DFT results

Formula, Functional, Remark, "log10(k∞,max/s⁻¹) at 200 °C", "log10(k∞,max/s⁻¹) at 300 °C", "log10(k∞,max/s⁻¹) at 400 °C"
gas-phase reaction ZnCl(NH2) → Zn(NH2) + Cl, a collision-limit estimate on r2SCAN-D4//PBE0-D3(BJ), not checked against measurements, -32.4, -23.9, -17.9
gas-phase reaction InF3(NHMe2) → InF3 + HNMe2, a collision-limit estimate on r2SCAN-D4//PBE0-D3(BJ), not checked against measurements, 0.4, 3.4, 5.6
gas-phase reaction Hf(NMe2)3(OiPr) → Hf(NMe2)3 + OiPr, a collision-limit estimate on r2SCAN-D4//PBE0-D3(BJ), not checked against measurements, -34.7, -25.3, -18.6
gas-phase reaction WO2Br2 → WO2Br + Br, a collision-limit estimate on ωB97M(2)//PBE0-D3(BJ), not checked against measurements, -25.3, -17.9, -12.7
the gas-phase reaction Fe(CO)4(SMe2) → Fe(CO)3(SMe2) + CO, a collision-limit estimate on PBE0-D3(BJ), not checked against measurements; a ground state's spin is unsure, 5.2, 7.8, 9.6
the gas-phase reaction MoCl(NH2)4 → MoCl(NH2)3 + NH2, a collision-limit estimate on PBE0-D3(BJ), not checked against measurements; a ground state's spin is unsure, -9.5, -4.5, -1.1
gas-phase reaction CBr2 → CBr + Br, a collision-limit estimate on ωB97M(2)//PBE0-D3(BJ), not checked against measurements, -12.9, -7.8, -4.3
the gas-phase reaction Ni(OAc)2 → Ni(OAc) + OAc, a collision-limit estimate on ωB97M-V//PBE0-D3(BJ), not checked against measurements; a ground state's spin is unsure, -26.0, -18.1, -12.5